Calculated properties

1. Mn2Ir2Al (I4/mmm): DFT (r2SCAN) bulk elastic modulus 171 GPa
2. ThTe2 (P-62m): DFT (PBEsol) formation energy from the elements -1.19 eV atom⁻¹
3. Ca3Pm3TlGeN2 (R-3m): r2SCAN+rVV10 atomic volume 23.2 Å³/atom
4. YRhTiO5 (C2/c): DFT (r2SCAN) magnetic moment per atom 0.00 μ_B/atom
5. CaZn2O3 (Amm2): DFT (r2SCAN) magnetic moment per atom 0.00 μ_B/atom
6. As2S3 (R3c), no spin: r2SCAN+rVV10 calculated energy gap 1.70 eV; vs experimental value: As2S3 (amorphous): optical gap 2.36 eV (298 K, Tauc gap)
7. GeSeS (Cc): r2SCAN+rVV10 magnetic moment per atom 0.00 μ_B/atom
8. Ag2ScAlO4 (P2/m): DFT (r2SCAN) atomic volume 12.4 Å³/atom
9. Nb7B2 (Pmc21): DFT (r2SCAN) magnetic moment per atom 0.00 μ_B/atom
10. Zr4TaWTc4C5 (P4mm): DFT (r2SCAN) atomic volume 13.4 Å³/atom
11. GeWTe3 (P-1): r2SCAN+rVV10 formation energy from the elements -0.09 eV atom⁻¹
12. Ca4HfAs4 (C2/m): DFT (r2SCAN) formation energy from the elements -1.26 eV atom⁻¹
13. Ba2Ti3V2O9 (Amm2): r2SCAN+U (remark: the magnetic order is undecided) max. atomic moment 1.49 μB, J_s 0.05 T, absolute value of the spin polarization at E_F 41 %, min(E_non-FM) − E_FM -248.2 meV per magnetic atom
14. Ag3RhHfO5 (P-31m): DFT (r2SCAN) calculated energy gap 0.98 eV
15. Y3CuO5 (P63/mmc): DFT (r2SCAN) atomic volume 14.6 Å³/atom
16. Be2SiON2 (C2): DFT (r2SCAN) atomic volume 7.8 Å³/atom